We ran r2SCAN meta-GGA on P4̅m2 InAlP₂ with Te at 1.4×10²¹ cm⁻³ on 6.25% of P sites (atomically ordered alloy, neutral dopants on a regular lattice, r2SCAN cell of the dopant-free crystal, SOC off) (remark: not checked against measurements) and found that its shift on doping of the lowest level into which the conduction band edge splits is -0.363 eV, its spectral weight of the lowest level into which the conduction band edge splits is 40 %, its shift on doping of the second-lowest level into which the conduction band edge splits is 0.063 eV, its spectral weight of the second-lowest level into which the conduction band edge splits is 49 %, its shift on doping of the third-lowest level into which the conduction band edge splits is 0.269 eV and its spectral weight of the third-lowest level into which the conduction band edge splits is 9 %.

When Si₃Ge:N (P-4m2, [N] = 3.8×10²⁰ cm⁻³, 3.12% of Ge sites) (ordered alloy, charge-neutral dopants repeated periodically, cell at the pristine-host r2SCAN lattice, dopant site symmetry m (Cs), spin-orbit omitted) is calculated with LAK on r2SCAN geometries (remark: not checked against measurements; another form is close in energy, and other methods may prefer it; the conduction band edge is ill-defined), the shift on doping of the lowest level into which the conduction band edge splits (minority spin) is -0.274 eV, the spectral weight of the lowest level into which the conduction band edge splits (minority spin) is 25 %, the shift on doping of the second-lowest level into which the conduction band edge splits (minority spin) is 0.081 eV and the spectral weight of the second-lowest level into which the conduction band edge splits (minority spin) is 69 %.

When Zr_Ti-doped cubic SrTiO₃ (Pm-3m) at 6.25% Ti-site occupancy (1.0×10^21 cm^-3) (periodic dopants in charge state q = 0, undoped lattice parameters from r2SCAN, w/o SOC) is calculated with TASK on r2SCAN geometries (remark: not checked against measurements; forms that distort the whole host were lower), the shift on doping of the lowest level into which the conduction band edge splits is 0.045 eV, the spectral weight of the lowest level into which the conduction band edge splits is 84 %, the shift on doping of the second-lowest level into which the conduction band edge splits is 0.251 eV and the spectral weight of the second-lowest level into which the conduction band edge splits is 14 %.

When substitutionally doped 2H-WSe₂ (P63/mmc, Ti on W, site fraction 12.5%, N_Ti = 2.0×10²¹ cm⁻³) (bulk layered material, ordered neutral dopants, lattice constants fixed at pristine r2SCAN+rVV10 values, SOC neglected) is calculated with LAK on r2SCAN+rVV10 geometries (remark: not checked against measurements; its carriers are neither clearly free nor bound), the shift on doping of the lowest level into which the conduction band edge splits is 0.085 eV, the spectral weight of the lowest level into which the conduction band edge splits is 66 %, the shift on doping of the second-lowest level into which the conduction band edge splits is 0.280 eV and the spectral weight of the second-lowest level into which the conduction band edge splits is 23 %.

We ran r2SCAN meta-GGA on heavily Sn-doped AlN (P6₃mc) at a doping level of 6.7×10²⁰ cm⁻³ (1.39% of Al replaced) (periodic dopants in charge state q = 0, undoped lattice parameters from r2SCAN, w/o SOC) (remark: not checked against measurements; the conduction band edge is ill-defined) and found that its shift on doping of the lowest level into which the conduction band edge splits (minority spin) is -0.586 eV, its spectral weight of the lowest level into which the conduction band edge splits (minority spin) is 39 %, its shift on doping of the second-lowest level into which the conduction band edge splits (minority spin) is 0.208 eV and its spectral weight of the second-lowest level into which the conduction band edge splits (minority spin) is 57 %.

When 2H-MoS2 (P63/mmc) with Sn on 4.17% of the Mo sites (7.7×10²⁰ cm⁻³) (bulk layered crystal, periodic array of neutral dopants, at the undoped r2SCAN+rVV10 lattice, site symmetry mm2, no spin-orbit coupling) is calculated with LAK on r2SCAN+rVV10 geometries (remark: not checked against measurements; another form is close in energy, and other methods may prefer it), the shift on doping of the lowest level into which the conduction band edge splits (majority spin) is -0.386 eV, the spectral weight of the lowest level into which the conduction band edge splits (majority spin) is 9 %, the shift on doping of the second-lowest level into which the conduction band edge splits (majority spin) is -0.125 eV, the spectral weight of the second-lowest level into which the conduction band edge splits (majority spin) is 23 %, the shift on doping of the third-lowest level into which the conduction band edge splits (majority spin) is -0.058 eV and the spectral weight of the third-lowest level into which the conduction band edge splits (majority spin) is 13 %.

We ran LAK on r2SCAN geometries on 3C-SiC:Se (F-43m, [Se] = 3.0×10²¹ cm⁻³, 6.25% of C sites) (periodic dopants in charge state q = 0, undoped lattice parameters from r2SCAN, w/o SOC) (remark: not checked against measurements) and found that its shift on doping of the lowest level into which the conduction band edge splits is -1.502 eV, its spectral weight of the lowest level into which the conduction band edge splits is 32 %, its shift on doping of the second-lowest level into which the conduction band edge splits is 0.059 eV and its spectral weight of the second-lowest level into which the conduction band edge splits is 66 %.

When substitutionally doped 2H-MoTe₂ (P63/mmc, V on Mo, site fraction 12.5%, N_V = 1.6×10²¹ cm⁻³) (bulk layered material, ordered neutral dopants, lattice constants fixed at pristine r2SCAN+rVV10 values, SOC neglected) is calculated with TASK on r2SCAN+rVV10 geometries (remark: not checked against measurements; its carriers are neither clearly free nor bound), the shift on doping of the lowest level into which the conduction band edge splits (minority spin) is 0.093 eV, the spectral weight of the lowest level into which the conduction band edge splits (minority spin) is 78 %, the shift on doping of the second-lowest level into which the conduction band edge splits (minority spin) is 0.370 eV and the spectral weight of the second-lowest level into which the conduction band edge splits (minority spin) is 7 %.

When C_B-doped cubic BN (F-43m) at 3.12% B-site occupancy (2.7×10^21 cm^-3) (neutral dopant in a 3m configuration, repeated periodically, cell clamped at the dopant-free r2SCAN lattice, SO coupling ignored) is calculated with LAK on r2SCAN geometries (remark: not checked against measurements; the conduction band edge is ill-defined), the shift on doping of the lowest level into which the conduction band edge splits (majority spin) is -2.304 eV, the spectral weight of the lowest level into which the conduction band edge splits (majority spin) is 8 %, the shift on doping of the second-lowest level into which the conduction band edge splits (majority spin) is 0.026 eV, the spectral weight of the second-lowest level into which the conduction band edge splits (majority spin) is 66 %, the shift on doping of the third-lowest level into which the conduction band edge splits (majority spin) is 0.369 eV and the spectral weight of the third-lowest level into which the conduction band edge splits (majority spin) is 24 %.

When Si₃Ge:Te (P-4m2, [Te] = 1.9×10²⁰ cm⁻³, 1.56% of Ge sites) (atomically ordered alloy, neutral dopants on a regular lattice, r2SCAN cell of the dopant-free crystal, SOC off) is calculated with r2SCAN meta-GGA (remark: not checked against measurements; its carriers are neither clearly free nor bound; the conduction band edge is ill-defined), the shift on doping of the lowest level into which the conduction band edge splits is -0.136 eV, the spectral weight of the lowest level into which the conduction band edge splits is 82 %, the shift on doping of the second-lowest level into which the conduction band edge splits is 0.235 eV and the spectral weight of the second-lowest level into which the conduction band edge splits is 11 %.

We ran TASK on r2SCAN geometries on Ge-doped InSb (F-43m, 4.5×10²⁰ cm⁻³, 3.12% of In sites substituted) (non-SOC calculation, ordered array of charge-neutral dopants, undoped r2SCAN+rVV10 cell parameters) (remark: not checked against measurements) and found that its shift on doping of the lowest level into which the conduction band edge splits is -0.257 eV, its spectral weight of the lowest level into which the conduction band edge splits is 79 %, its shift on doping of the second-lowest level into which the conduction band edge splits is 0.446 eV and its spectral weight of the second-lowest level into which the conduction band edge splits is 18 %.